DFT results

At the band alignment (HSE06, as a correction to r²SCAN) level, Bi6CdO4(PO4)4(0 0 1) in P-1, No. 2 (against: InP) (remark: about 0.4 eV more on a face of like energy) shows a HSE06 min(CBO, VBO) vs. InP of 1.00 eV.
At the band alignment (HSE06, as a correction to r²SCAN+rVV10) level, Li6MgTe4(01-15) in R-3m, No. 166 shows a HSE06 min(CBO, VBO) vs. InP of -0.77 eV, an E_v(InP) − E_v (HSE06, lowest-energy facet) of -0.77 eV and a ΔE_c relative to InP (HSE06, most stable surface) of 2.27 eV.